Compound  Symmetry  System  Method  Remark  Result
tetragonal MgTaAg6  No. 123  -  DFT (PBEsol)  -  D(E) averaged from about 0.2 eV below to about 0.2 eV above E_F 0.652 states/eV per atom
Pd3Si  Pm-3m  -  HSE06 hybrid DFT  -  lowest zone-centre optic mode frequency (negative when imaginary) -117.6 cm⁻¹
monoclinic Sr2NiPdS4  No. 12  lattice fixed to that of Sr2NiPdSe4  evGW@r2SCAN  -  calculated electronic band gap 1.35 eV
orthorhombic SrZrSe3  No. 62  -  HSE12s  -  calculated electronic band gap 0.87 eV
hexagonal FeS  No. 187  -  DFT (PBEsol)  not the ground state  net magnetic moment μ 1.13 μ_B/atom
trigonal Fe2Pb  No. 164  -  PET-OMat-S (machine-learned potential)  -  bulk modulus 95 GPa
hexagonal CsScS2  No. 194  -  HSE06 hybrid DFT  -  volume per atom 25.8 Å³/atom
tetragonal Sr2Fe2OSe2F2  No. 139  ferromagnetic (101) sheets with alternating magnetization  r2SCAN meta-GGA  -  volume per atom 17.3 Å³/atom
cubic LuOH  No. 216  -  LDA (VWN)  -  electron band mass 0.56 m₀
rhombohedral NaLi2Rh3S6  No. 148  uniaxial strain ∥ [0001]: +0.8%  DSH  -  calculated electronic band gap 2.41 eV
rhombohedral In3Ga3PAs5  No. 146  +1% strain along the [0001] axis, no transverse cell relaxation  HSE06 hybrid DFT  -  calculated electronic band gap 0.43 eV
trigonal Ta2VSiC4  No. 156  lattice fixed to that of Ta2NbSiC4  HSE06 hybrid DFT  -  calculated electronic band gap 0.00 eV
VO2  I41/a  on the lattice of NbO2  PBEsol+DMFT  -  largest long-lived d-shell local moment in the paramagnetic state 0.973 Bohr magnetons; largest instantaneous d-electron local moment 1.571 Bohr magnetons
orthorhombic MnFe2CoNi  No. 42  uniaxial strain ∥ [010]: +1%  HSE12s  -  calculated electronic band gap 0.00 eV
trigonal TlNiInF6  No. 149  -  r2SCAN meta-GGA  -  density 5.275 g/cm3; cell length a 5.482 angstrom; unit-cell parameter c 5.951 angstrom
rhombohedral IrCo4Al2  No. 160  -  MACE-MPA-0 (machine-learned potential)  without LO-TO splitting  maximum zone-center phonon frequency (no LO-TO splitting) 306 cm⁻¹